compound, space group, system, method, remark, result
β-Si3N4, P63/m, "O on N's site next to a vacancy of N, charge -1, Cs symmetry, atom: the defect's O, with 2 Si as neighbours", PBEsol at r²SCAN's lattice, -, "single-atom (Einstein) wavenumber (stiffest axis, with all other atoms held) 830 cm-1"
beta-Ga2O3, "C2/m, no. 12", "vacancy-N pair (Va_Ga–N_O), charge +3, at a 4-fold site of Ga and a 3-fold site of O, C1 but nearly Cs symmetry, atom: the defect's N, with 3 O as neighbours", r2SCAN, the defect's name may not fit its relaxed structure, "single-atom (Einstein) wavenumber (stiffest axis, with all other atoms held) 925 cm-1; single-atom (Einstein) wavenumber (middle axis, with all other atoms held) 879 cm-1; single-atom (Einstein) wavenumber (softest axis, with all other atoms held) 579 cm-1"
alpha-quartz O2Si, "P3_221, no. 154", "F-C pair (F_i–C_O), charge -1, C1 symmetry, atom: the defect's F, with 1 C, 5 O and 4 Si as neighbours", r2SCAN, -, "single-atom (Einstein) wavenumber (stiffest axis, with all other atoms held) 645 cm-1; single-atom (Einstein) wavenumber (middle axis, with all other atoms held) 240 cm-1; single-atom (Einstein) wavenumber (softest axis, with all other atoms held) 185 cm-1"
diamond cubic Si, Fd-3m, "C on Si's site next to interstitial F, charge +1, C1 but nearly Cs symmetry, atom: the defect's C, with 4 Si as neighbours", r2SCAN, -, "single-atom (Einstein) wavenumber (stiffest axis, with all other atoms held) 621 cm-1; single-atom (Einstein) wavenumber (middle axis, with all other atoms held) 565 cm-1; single-atom (Einstein) wavenumber (softest axis, with all other atoms held) 525 cm-1"
4H-CSi, "P6_3mc, no. 186", "Mg atom occupying a Si lattice site (Mg_Si), 4H polytype, charge -2, C3v symmetry, atom: the defect's Mg, with 4 C as neighbours", r2SCAN, -, "single-atom (Einstein) wavenumber (stiffest axis, with all other atoms held) 411 cm-1; single-atom (Einstein) wavenumber (middle axis, with all other atoms held) 410 cm-1; single-atom (Einstein) wavenumber (softest axis, with all other atoms held) 389 cm-1"
monoclinic HfO2, P21/c, "N on O's site, charge -1, at a 4-fold site of O, C1 symmetry, atom: the defect's N, with 4 Hf and 2 O as neighbours", PBEsol at r²SCAN's lattice, -, "single-atom (Einstein) wavenumber (stiffest axis, with all other atoms held) 660 cm-1"
orthorhombic N2OSi2, "Cmc2_1, no. 36", "H-vacancy pair (H_i–Va_O), charge -2, C1 symmetry, atom: the defect's H, with 1 Si as neighbours", r2SCAN, -, "single-atom (Einstein) wavenumber (stiffest axis, with all other atoms held) 1801 cm-1; single-atom (Einstein) wavenumber (middle axis, with all other atoms held) 990 cm-1; single-atom (Einstein) wavenumber (softest axis, with all other atoms held) 781 cm-1"
monoclinic O2Zr, -, "N at an interstitial site (N_i), charge +3, C1 symmetry, atom: the defect's N, with 2 O and 2 Zr as neighbours", r2SCAN, -, "single-atom (Einstein) wavenumber (stiffest axis, with all other atoms held) 1028 cm-1; single-atom (Einstein) wavenumber (middle axis, with all other atoms held) 981 cm-1; single-atom (Einstein) wavenumber (softest axis, with all other atoms held) 453 cm-1"
α-Al2O3, R-3c, "interstitial H, charge +1, C1 symmetry, atom: the defect's H, with 1 O as neighbours", r2SCAN, -, "single-atom (Einstein) wavenumber (stiffest axis, with all other atoms held) 3038 cm-1; single-atom (Einstein) wavenumber (middle axis, with all other atoms held) 1267 cm-1; single-atom (Einstein) wavenumber (softest axis, with all other atoms held) 877 cm-1"